Calculated properties

Calculations on cubic magnesium nitride with r2SCAN yield a calculated electronic band gap of 2.2 eV. Measurements on it find a band gap of 2.8 eV (anti-bixbyite).

With DD-RSH-CAM with spin-orbit coupling, we obtain for Mg2CdTeSe2 (Cmc21) a calculated electronic band gap of 3.3 eV.

Calculations on Mg₂ZnSe₂S (Cmc2₁) with r2SCANh yield a calculated electronic band gap of 3.7 eV.

With HSEsol, we obtain for Cs₁₂Pb₁₁ZnBr₂₄Cl₁₂ (C2/m) (no spin) a calculated electronic band gap of 3.7 eV.